First-principles data

| compound | space group | method | elastic constant (C44) [GPa] | elastic constant (C55) [GPa] | elastic constant (C66) [GPa] |
|---|---|---|---|---|---|
| CsO6SbW | Ima2 | r2SCAN meta-GGA | 104 | 78.7 | 86.1 |
| SrAg2GaSn | Imm2 | r2SCAN meta-GGA | 23.4 | 24.0 | 17.4 |